formula, case, method, remark, transition-state energy (relative to the separated reactants) [eV], activation barrier (from the adsorbed state) [eV]
amorphous SiO2 with 4.1 OH per nm², "reaction [CH3O3S]* + Hf(NMe2)4 → NMe2* + [CH3O3S]Hf(NMe2)3 (Hf(NMe2)4 = tetrakis(dimethylamido)hafnium) at a full inhibitor layer of methanesulfonic acid (bound by MeSO3H + OH* → CH3SO3* + H2O; 3.4 per nm²), 1.45 nm² cell", ωB97M-V//r2SCAN+rVV10, not checked against measurements; an unconfirmed saddle; one patch of a glass that a learned potential made; the slab has a lower form, -0.43, 0.56